At the r2SCAN level, a Pd-for-Zn substitution (PdZn) in ZnMoO$_4$ (space group No. 13) (substituted fraction x = 1/4) shows a substitution energy of 3.10 eV.